Computed values

GGA-PBEsol predicts that the (110) facet of CrPd<sub>4</sub> (No. 87) (film thickness 12.9 Å) (remark: not the ground state) has a magnetic moment of 0.62 μB/atom.
HSE gives Pt substituting for Ge in ZnGeO3 (Pnma) (1 in 8) a lattice parameter a of 5.091 angstrom, a lattice constant b of 7.343 angstrom, a c lattice constant of 5.015 angstrom, a mean distance between the dopant and its 6 nearest neighbours of 1.991 angstrom and a lattice volume change on a per-atom basis of 1.395 %.
GGA-PBEsol gives a neutral vacancy on the As sublattice (site 1 of 2) in Ga<sub>3</sub>N<sub>2</sub>As (No. 156) (pure-element reservoirs, 36-atom supercell) a formation enthalpy of -2.44 eV.
GGA-PBEsol predicts that the (010) facet of Nb<sub>5</sub>Ge (No. 65) (film thickness 6.8 Å) has a work function Φ of 5.01 eV.
GGA-PBEsol gives YAu<sub>6</sub>Al (No. 12) a heat of formation of -0.47 eV per atom.
r²SCAN gives BaCoTaO<sub>5</sub> (No. 15) a heat of formation of -2.59 eV per atom.
v2-sregTM predicts that the (110) facet of HfTe<sub>4</sub> (No. 124) (film thickness 18.4 Å) has an average DOS within approximately ±0.2 eV of the Fermi level of 0.206 states/eV per atom.
r²SCANh predicts that Sr2ScTaO6 (C2/m) has a calculated max. energy gap near E<sub>F</sub> of 4.820 eV and a calculated E<sub>gap</sub> (HOMO-LUMO) of 4.820 eV.